HSE06 hybrid DFT gives a sheet of Bi6Te6Se2S (remark: doubtful: it includes the strain energy of another functional's geometry) a ΔE_mix vs. isostructural 2D Bi2Te2Se and 2D Bi2Te2S of 2.468 meV/atom.